DFT results

hydroxylated monoclinic ZrO2(-111) with 4.5 bridging OH nm⁻², reaction O-H* + MoO2Cl2 → O-MoO2Cl* + HCl at a full inhibitor layer of (dimethylamino)trimethylsilane (bound by SiMe3(NMe2) + H* → SiC3H9* + C2H7N; 3.0 per nm²), slab cell with a surface area of 1.33 nm²; HSE06-D3(BJ)//r2SCAN+rVV10 (remark: not checked against measurements; from a constrained structure, not a true saddle; the top may be a constrained point on the way into the layer); ETS − E(separated reactants): 0.62 eV; ETS(inhibited) − ETS(uninhibited), each at its best site: 2.95 eV
O2/H(1 ML, fcc)/Co(0001), molecular adsorption, coverage 1.19 nm⁻²; r2SCAN+rVV10 (remark: at best metastable, as a reacted form is lower in r2SCAN+rVV10); deformation energy of the substrate: 0.00 eV; adsorbate deformation energy: 0.00 eV; interaction energy of adsorbate and substrate frozen in their adsorbed geometries: -0.12 eV; Ec^nl contribution to E_ads: -0.09 eV; change in zero-point energy upon adsorption: 0.01 eV; maximum adsorbate vibrational wavenumber (harmonic approximation): 1595 cm⁻¹
interstitial O at the metastable form of the coincidence interface of IrAl(110) with O-terminated α-quartz SiO2(0001), 1.27 nm² of interface per solute atom, surface cell ratio 10:6, relative rotation 0°, residual SiO2 strain 1.4% / -0.6%; r2SCAN (remark: not checked against measurements; an idealized interface, with no sites tried inside the SiO2; the partner has distorted; the clean interface may be only metastable; the host has moments that may be an artifact; the conductor would break within itself first; the fracture surfaces are metastable; the bare oxygen-rich face may have a lower form); ΔEFS of an interstitial solute, bulk IrAl site to IrAl fracture surface (negative if bound): -5.91 eV
substitutional fluorine impurity (F_O) in amorphous InGaZnO4 prepared by melt quenching at 3 K/ps, charge -1, as a fluoride ion, with two electrons trapped near it, with F bonded to In at 2.16 Å, In at 2.19 Å, In at 2.47 Å; r2SCAN (remark: a learned potential made the glass; in a larger cell the conduction band may take its electrons); highest defect-mode frequency in the harmonic, fixed-host approximation: 379 cm⁻¹; Bader partial charge on that fluorine: -0.81 e
(Sr, Si)-codoped w-AlN with Sr on 8.33% and Si on 8.33% of cation sites, 0 GPa, Al40Sr4Si4N48 quasirandom supercell, single configuration; r2SCAN (remark: the same calculation in r2SCAN+rVV10 missed its lab check); electromechanical coupling coefficient k_t²: 4.3 %
Si(100)-(2×1), with one H on each dimer atom, carrying the product of Mo(CO)6 → Mo(CO)5* + CO, reaction Mo(CO)5* + H2 → Mo(CO)4(H2)* + CO, 1.18 nm² supercell, gas pressure 10 Pa; transition-state theory on HSE06-D3(BJ)//r2SCAN+rVV10 (remark: not checked against measurements; a lower path may exist; the ligand could probably leave far faster unaided); common logarithm of the net per-site reaction rate in s⁻¹ at 150 °C, competition from other reactions ignored: -11.8; common logarithm of the net per-site reaction rate in s⁻¹ at 250 °C, competition from other reactions ignored: -8.5; common logarithm of the net per-site reaction rate in s⁻¹ at 350 °C, competition from other reactions ignored: -6.3; common logarithm of the net per-site reaction rate in s⁻¹ at 450 °C, competition from other reactions ignored: -4.7
PtF5 + SiH3F abstraction channel of the gas-phase PtF6 + SiH3 reaction; PW6B95-D3(BJ) on a saddle from the learned potential OrbMol-v2 (remark: not checked against measurements; DFT didn't confirm this saddle; strong spin-orbit coupling is left out); saddle-point electronic energy relative to the reactant asymptote on the doublet potential energy surface: -464.7 kJ mol⁻¹
gaseous Ta(NH2)2⁻, triplet, anion of: diamidotantalum; ωB97M-V//ωB97X-D3(BJ) (remark: the singlet is spin-contaminated, so the true gap is probably about twice this); electronic energy of the singlet state with respect to the triplet state: 0.33 eV
SiO2 (amorphous, low density), reaction Si-O + HF → Si-F + H-O of one molecule with one Si-O bond, for one representative 1.62 Å Si–O bond, attacked Si coordinated by 4 O, leaving O by 2 Si, Si–O–Si angle 129°; transition-state theory on r2SCAN+rVV10 (remark: not checked against measurements; the glass is a bond-switching model; no tunnelling or back reaction); log10 of the pre-exponential factor in s⁻¹ at 900 °C, including the zero-point contribution: 11.7
the aqueous oxidation of the Si-Si bond of SiHF2-SiH3 (a cluster model of silicon) by H2O2, 3 further explicit waters, etchant at 1 mol/L, multistep oxidation; ωB97M-V/SMD//B3LYP-D4 (remark: this method missed its lab check); gas-phase electronic energy term in the Gibbs free energy barrier ΔG‡ at 25 °C: -16.5 kJ mol⁻¹; implicit solvation term in ΔG‡ (25 °C): 24.7 kJ mol⁻¹; zero-point energy contribution to the Gibbs free energy of activation at 25 °C: 0.6 kJ mol⁻¹; thermal enthalpy component of the free energy barrier at 25 °C: -1.4 kJ mol⁻¹; entropy term (-TΔS) of the free energy barrier at 25 °C: 53.6 kJ mol⁻¹
monoclinic HfO2 (P21/c), interstitial Ti, net spin 1 μB at charge -1 and 0 μB at charge -2; HISS; mass-weighted atomic displacement between the relaxed -1 and -2 charge states: 3.02 amu^½ Å; largest shift in atomic position between the relaxed -1 and -2 charge states: 0.17 Å
Rh2Si (Pnma, No. 62), relaxed using the r2SCAN functional, b the shortest axis and c the longest; HSE06; ρ₀λ product along a (constant mean free path approximation): 18.3 ×10⁻¹⁶ Ω m²; ρ₀λ product along b (constant mean free path approximation): 17.5 ×10⁻¹⁶ Ω m²; resistivity–mean free path product for transport along c, constant-λ approximation: 13.4 ×10⁻¹⁶ Ω m²; ρλ product (constant mean free path, from the direction-averaged conductivity): 16.1 ×10⁻¹⁶ Ω m²
the gas-phase dissociative ionization e⁻ + CHFClI → CHClI + F⁺ + 2 e⁻; r2SCAN-D4//ωB97X-D3(BJ); reaction threshold energy from thermochemistry at 0 K: 21.93 eV
a-InGaZnO (In:Ga:Zn = 3:1:2), O atom (bonded to 1 In, 1 Ga and 1 Zn at 1.82 to 2.13 Å), undefected host, quenched structure no. 7; LAK on r2SCAN geometries (remark: such values missed their lab check; a learned potential made the glass); ¹⁷O quadrupole coupling constant (C_Q): 5.12 MHz
the reaction CH3C(CH2)CH3* → CH3C(CH2)CH2* + H* on Al/Rh-terminated RhAl(110); rev-vdW-DF2; C-H bond length in the transition state (breaking bond): 1.53 Å; abs(ν_imag) at the TS, rigid slab: 884 cm⁻¹; q_ads(TS), net Bader charge: -0.18 e; ZPE correction to the forward barrier: -0.15 eV
acid hydrolysis of the Si–C bond in the low-k organosilicate cluster model Si(CH3)3-CH3 by aqueous H3O⁺, 1 M etchant, 3 more waters treated explicitly, direct channel with no intermediate adduct, distinct from the lowest-lying path found; LC-ωPBE-D3(BJ)/SMD//B3LYP-D4 (remark: this method missed its lab check; probably too high, as the hydronium must stay beside the bond); Gibbs free energy barrier at 25 °C (largest rise from the reactants or any preceding minimum): 161.6 kJ mol⁻¹
polar-oriented GaN with Si3N4 overlayers, model's 7 N atoms bonded to three Ga and one Si in the GaN in a stack; PBEsol on HSE06 geometries (remark: atoms' shifts narrowly missed their lab check; one small model of the interface); site-averaged N 1s XPS binding energy shift from the mean peak position inside the GaN (initial-state approximation): 0.31 eV; lowest initial-state N 1s BE shift with respect to the average line position in the GaN interior: 0.08 eV; highest initial-state N 1s core-level shift with respect to the mean in the GaN interior: 0.56 eV
MoSi2 (I4/mmm, No. 139), C11b-structured; r2SCAN; a-axis lattice constant: 3.202 Å; lattice constant c: 7.817 Å [observed: a = 3.2, c = 7.8 Å (tetragonal)]
the gas-phase ion-pair formation e⁻ + n-C3F7 → CF3CF2CF⁺ (rearranged) + F⁻ + e⁻, parent molecule: heptafluoropropyl radical; r2SCAN-D4//ωB97X-D3(BJ) (remark: not checked against measurements); reaction threshold energy from thermochemistry at 0 K: 10.28 eV
(Ca, Zr)-codoped w-GaN with Ca on 4.17% and Zr on 4.17% of cation sites, 0 GPa, Ga44Ca2Zr2N48 quasirandom supercell, single configuration; HSE06 (remark: the same calculation in r2SCAN+rVV10 missed its lab check); in-plane optical dielectric constant (perpendicular to c): 5.21; optical dielectric constant along the c-axis: 5.36
isolated system of one neutral boron atom and one neutral molybdenum atom, lowest-energy electronic solution found; scalar-relativistic r2SCAN; ε_HOMO(R = 0.9 Å): -3.21 eV; ε_HOMO(R = 1 Å): -4.22 eV; ε_HOMO(R = 1.1 Å): -4.45 eV; ε_HOMO(R = 1.2 Å): -4.42 eV; ε_HOMO(R = 1.3 Å): -4.61 eV; ε_HOMO(R = 1.4 Å): -4.60 eV
gas-phase reaction CoCp(CO) + HOSiH2OSiH2OH → CoH(OSiH2OSiH2OH)Cp(CO), second reactant: a molecular model of a pair of neighbouring silanols; surface modeled: silica; ωB97X-D3(BJ); ΔS_rxn at 298 K and 1 bar: -222.8 J/(mol K); change in zero-point energy on reaction: 5.2 kJ mol⁻¹
gas-phase dissociative ionization e⁻ + Mo(O)Et → MoO + C2H5⁺ + 2 e⁻; PBE0-D3(BJ)//ωB97X-D3(BJ) (remark: not checked against measurements); reaction threshold energy from thermochemistry at 0 K: 10.80 eV
BN (P6_3mc, No. 186), 1/3[-12-10](10-10) slip, slip between the closely spaced atomic planes, d = 0.73 Å; PBEsol on r2SCAN geometries (remark: not checked against measurements); unstable stacking fault energy γ_usf with relaxation only normal to the slip plane: 4701 mJ/m²
SiCl(CO)⁻ formation by electron attachment to gas-phase SiCl2(CO) with loss of a neutral chlorine atom; r2SCAN-D4//ωB97X-D3(BJ) (remark: not checked against measurements); reaction threshold energy from thermochemistry at 0 K: 1.79 eV
dissociation of adsorbed CH3NHCHCH2 into adsorbed CH3NHCCH2 and H on Ru(0001); harmonic transition-state theory on rev-vdW-DF2 (remark: this method missed its lab check on barriers); log10 of the forward rate constant in s⁻¹ at 200 °C: 10.8; log10 of the forward rate constant in s⁻¹ at 300 °C: 11.3; log10 of the forward rate constant in s⁻¹ at 400 °C: 11.6; lg(k_rev/s⁻¹) at 300 °C, site-normalised, unit coverages: 7.3; common logarithm of the reaction probability per molecule striking the surface from the gas at 300 °C: 0.0
a-InGaZnO (In:Ga:Zn = 4:2:3), O atom (bonded to 2 In and 2 Ga; to 2 In and 1 Ga without the defect; 3.21 Å from the defect) at an O vacancy (charge 0; the missing O was bonded to 2 In and 1 Ga; nearest metals Ga at 1.6 Å, In at 1.8 Å, In at 1.9 Å, In at 3.1 Å and Ga at 3.3 Å); HSE06 on r2SCAN geometries (remark: such values missed their lab check; a learned potential made the glass); ¹⁷O quadrupole coupling constant (C_Q): 1.79 MHz
gas-phase dissociative ionization e⁻ + GeF4(OMe2) → GeF3(OMe2) + F⁺ + 2 e⁻; r2SCAN-D4//ωB97X-D3(BJ) (remark: not checked against measurements); reaction threshold energy from thermochemistry at 0 K: 22.67 eV
α-GeTe (R3m), Zn on Ge's site, with the pure elements as reservoirs; HSE06 (remark: not checked against measurements); defect formation energy E^f for a mid-gap Fermi level: -0.50 eV; lowest-formation-energy charge state at midgap: 0.00 e; ΔEf(q = 0) with the Fermi energy at the VBM: -0.50 eV
gas-phase dissociation Zn(EtCp)2⁺ → Zn(EtCp)⁺ + EtCp; ωB97M-V//ωB97X-D3(BJ) (remark: not checked against measurements); reaction energy for dissociation at 0 K: 2.81 eV
reaction Si(CH3)2(N(C(CH3)(NCH3))(CH3))* → Si(CH3)(N(C(CH3)(NCH3))(CH3))* + CH3* on Cu(111); harmonic transition-state theory on rev-vdW-DF2 (remark: this method missed its lab check on barriers); log10 of the forward rate constant in s⁻¹ at 200 °C: -1.2; log10 of the forward rate constant in s⁻¹ at 300 °C: 1.3; log10 of the forward rate constant in s⁻¹ at 400 °C: 3.0; lg(k_rev/s⁻¹) at 300 °C, site-normalised, unit coverages: 8.4
LuNiP (P6_3/mmc, No. 194), structure optimized with r2SCAN; HSE06 + Boltzmann transport with a constant mean free path (remark: the same calculation in r2SCAN missed its lab check); initial slope dρ_H/dB of the ordinary Hall resistivity for B ∥ a at 295 K (negative if electron-like): -2.73 ×10⁻¹⁰ m³/C; ordinary Hall resistivity per unit field ρH/B at 295 K for weak B along c (negative for electron-like conduction): 8.98 ×10⁻¹⁰ m³/C; ordinary RH at 295 K (low-field limit, directional average, negative if electron-like): 1.18 ×10⁻¹⁰ m³/C